Computed values

Task: estimate the ωB97M-V//r²SCAN+rVV10 result for the reaction Al(SCH3)3* + 3 H* (on O) → Al vacancy holding 3 H + Al(SCH3)3(g) at a top Al atom (originally bonded to 3 O) on bare α-Al2O3(0001) (1.37 nm² cell) (remark: not checked against measurements).
Answer: E_des of the etch product 6.61 eV

Task: estimate the r²SCAN with HSE06 band edges result for substitutional Se on the O site (Se_O) in inverse spinel Zn2SnO4 in P4_122, No. 91 (on the 8d site with 3 Zn + 1 Sn neighbours at a mean 2.04 Å) (remark: an unsure finite-size correction; the host's gap may be too narrow).
Answer: (4+/2+) charge transition level above the VBM 0.72 eV and (4+/2+) charge transition level below the CBM 2.55 eV